Computed values

compound & space group & system & method & result & measured \\
\hline
ZrFe4P2 & P42/mnm & - & GGA-PBE & a-axis lattice constant 6.869 angstrom; lattice constant c 3.632 angstrom & - \\
InGaSb$_2$ & P3m1, #156 & - & GGA-PBE & a-axis lattice constant 4.531 angstrom; lattice constant c 7.483 angstrom; volumetric mass density 5.344 g/cm3; average distance from each atom to its closest neighbor 2.745 angstrom & - \\
Gd2CF2 & P-3m1 & - & GGA-PBEsol & a-axis lattice constant 3.683 angstrom; lattice constant c 6.434 angstrom; volumetric mass density 8.011 g/cm3; average distance from each atom to its closest neighbor 2.423 angstrom & - \\
Fe$_2$Ni & Cmme, #67 & - & GGA-PBEsol & a-axis lattice constant 2.860 angstrom; length of lattice vector b 3.888 angstrom; lattice constant c 11.70 angstrom; volumetric mass density 8.700 g/cm3; average distance from each atom to its closest neighbor 2.400 angstrom & - \\
Nd2AlGaO6 & R-3 & +3% biaxial strain in the (0001) plane & GGA-PBEsol & a-axis lattice constant 5.554 angstrom; lattice constant c 12.72 angstrom; volumetric mass density 7.057 g/cm3; average distance from each atom to its closest neighbor 2.023 angstrom; distance from oxygen to the closest atom in its first coordination shell 1.925 angstrom; maximum first-shell bond length around oxygen 2.001 angstrom & - \\
PtCuAl4 & Cmmm & at 6 GPa & r²SCAN & a-axis lattice constant 5.652 angstrom; length of lattice vector b 8.241 angstrom; lattice constant c 4.116 angstrom; volumetric mass density 6.350 g/cm3; average distance from each atom to its closest neighbor 2.483 angstrom; distance from platinum to the closest atom in its first coordination shell 2.498 angstrom & - \\
Mg2FeAs2O8 & P21/c & - & PBE+U & a-axis lattice constant 5.388 angstrom; length of lattice vector b 8.528 angstrom; lattice constant c 9.210 angstrom; lattice angle β of the conventional cell 120.2 ° & - \\
Pb$_6$S$_3$Se$_2$Te & P4/mmm, #123 & at 2 GPa & GGA-PBEsol & a-axis lattice constant 4.247 angstrom; lattice constant c 17.98 angstrom; volumetric mass density 8.318 g/cm3; average distance from each atom to its closest neighbor 2.969 angstrom; distance from selenium to the closest atom in its first coordination shell 2.942 angstrom; maximum first-shell bond length around selenium 3.003 angstrom & - \\
Hf$_2$Ni$_3$Si$_4$ & Cmce, #64 & - & GGA-PBE & a-axis lattice constant 5.191 angstrom; length of lattice vector b 13.68 angstrom; lattice constant c 6.879 angstrom; volumetric mass density 8.774 g/cm3; average distance from each atom to its closest neighbor 2.422 angstrom; distance from silicon to the closest atom in its first coordination shell 2.294 angstrom & - \\
WMoO$_6$ & P4/mmm, #123 & at 3 GPa & r²SCAN & a-axis lattice constant 3.778 angstrom; lattice constant c 7.556 angstrom; volumetric mass density 5.786 g/cm3; average distance from each atom to its closest neighbor 1.888 angstrom; distance from tungsten to the closest atom in its first coordination shell 1.889 angstrom; maximum first-shell bond length around tungsten 1.891 angstrom & - \\
Y$_6$ScAlN$_8$ & C2/m, #12 & (001) plane strained biaxially by -1% & GGA-PBEsol & a-axis lattice constant 21.62 angstrom; length of lattice vector b 3.307 angstrom; lattice constant c 5.851 angstrom; volumetric mass density 5.723 g/cm3; average distance from each atom to its closest neighbor 2.319 angstrom; distance from nitrogen to the closest atom in its first coordination shell 2.202 angstrom & - \\
Ru$_6$Ge$_2$Si & P$\bar{6}$, #174 & (0001) plane strained biaxially by -0.5% & GGA-PBEsol & a-axis lattice constant 6.106 angstrom; lattice constant c 3.836 angstrom; volumetric mass density 10.45 g/cm3; average distance from each atom to its closest neighbor 2.394 angstrom; distance from ruthenium to the closest atom in its first coordination shell 2.304 angstrom; maximum first-shell bond length around ruthenium 2.985 angstrom & - \\
Sc$_2$TaNbO$_8$ & P2, #3 & +1.2% axial strain in the [100] direction & GGA-PBEsol & a-axis lattice constant 4.866 angstrom; length of lattice vector b 5.641 angstrom; lattice constant c 5.069 angstrom; volumetric mass density 5.871 g/cm3; average distance from each atom to its closest neighbor 1.949 angstrom; distance from tantalum to the closest atom in its first coordination shell 1.902 angstrom & - \\
SiC & P$\bar{6}$m2, #187 & +1% axial strain in the [1$\bar{1}$00] direction & r2SCAN+rVV10 & a-axis lattice constant 3.100 angstrom; lattice constant c 6.822 angstrom; volumetric mass density 2.361 g/cm3; average distance from each atom to its closest neighbor 1.782 angstrom; distance from carbon to the closest atom in its first coordination shell 1.782 angstrom; maximum first-shell bond length around carbon 1.788 angstrom & unstrained SiC (phase not stated): density 3.2 g/cm³ (fibre) \\
TaNbS$_3$Se & P3m1, #156 & - & PBE+D3(BJ) & a-axis lattice constant 3.332 angstrom; lattice constant c 12.11 angstrom; volumetric mass density 6.404 g/cm3; average distance from each atom to its closest neighbor 2.487 angstrom; distance from tantalum to the closest atom in its first coordination shell 2.456 angstrom; maximum first-shell bond length around tantalum 2.596 angstrom & - \\
NbO$_2$ & Fm$\bar{3}$m, #225 & at 6 GPa & GGA-PBEsol & a-axis lattice constant 4.911 angstrom; volumetric mass density 7.005 g/cm3; average distance from each atom to its closest neighbor 2.126 angstrom; ⟨d$_{NN}$⟩ (Nb site, 8-fold coordination) 2.126 angstrom & NbO2 (I41/a) at ambient pressure: density 5.9 g/cm³ (single crystal, 293 K) \\
VWN$_2$Se$_2$ & P4/mmm, #123 & (001) plane strained biaxially by -3% & PBE+D3(BJ) & a-axis lattice constant 3.909 angstrom; lattice constant c 5.276 angstrom; volumetric mass density 8.668 g/cm3; average distance from each atom to its closest neighbor 2.182 angstrom; distance from selenium to the closest atom in its first coordination shell 2.638 angstrom; maximum first-shell bond length around selenium 2.764 angstrom & - \\
In$_3$Al$_3$N$_5$P & P3m1, #156 & - & r²SCAN & a-axis lattice constant 3.440 angstrom; lattice constant c 16.89 angstrom; volumetric mass density 5.050 g/cm3; average distance from each atom to its closest neighbor 2.003 angstrom; distance from nitrogen to the closest atom in its first coordination shell 1.858 angstrom; maximum first-shell bond length around nitrogen 2.194 angstrom & - \\
Cu$_4$In$_3$GaO$_8$ & P$\bar{3}$m1, #164 & - & GGA-PBEsol & a-axis lattice constant 3.214 angstrom; lattice constant c 23.05 angstrom; volumetric mass density 6.412 g/cm3; average distance from each atom to its closest neighbor 1.904 angstrom & - \\
Sc$_2$Ti$_2$O$_7$ & C2/m, #12 & - & GGA-PBEsol & a-axis lattice constant 6.343 angstrom; length of lattice vector b 8.876 angstrom; lattice constant c 5.164 angstrom; volumetric mass density 3.454 g/cm3; average distance from each atom to its closest neighbor 1.871 angstrom; lattice angle β of the conventional cell 100.2 ° & - \\
AlB$_5$P$_6$ & Amm2, #38 & - & PBE+D3(BJ) & a-axis lattice constant 6.830 angstrom; length of lattice vector b 3.280 angstrom; lattice constant c 17.50 angstrom; volumetric mass density 2.261 g/cm3; average distance from each atom to its closest neighbor 1.882 angstrom & - \\
Hf2Ti2VN5 & C2/m & +2% biaxial strain in the (001) plane & r²SCAN & a-axis lattice constant 10.41 angstrom; length of lattice vector b 3.137 angstrom; lattice constant c 7.462 angstrom; volumetric mass density 8.999 g/cm3; average distance from each atom to its closest neighbor 2.094 angstrom; distance from hafnium to the closest atom in its first coordination shell 2.117 angstrom & - \\
Pb2ZrTiO6 & I4mm & - & GGA-PBE & a-axis lattice constant 5.701 angstrom; lattice constant c 8.660 angstrom; volumetric mass density 7.663 g/cm3; average distance from each atom to its closest neighbor 2.053 angstrom; distance from titanium to the closest atom in its first coordination shell 1.803 angstrom; maximum first-shell bond length around titanium 1.991 angstrom & - \\
IrAg$_2$CuAl$_2$ & P$\bar{4}$m2, #115 & - & GGA-PBEsol & a-axis lattice constant 4.387 angstrom; lattice constant c 5.451 angstrom; volumetric mass density 8.317 g/cm3; average distance from each atom to its closest neighbor 2.487 angstrom; distance from silver to the closest atom in its first coordination shell 2.478 angstrom; maximum first-shell bond length around silver 2.761 angstrom & - \\